Stillinger-Weber (force field) run on ordered ZnS₀.₂₅Se₀.₂₅Te₀.₅ (Cm, No. 8), +3% uniaxial strain parallel to [010] (remark: without LO-TO splitting) finished: top optical phonon = 403 cm-1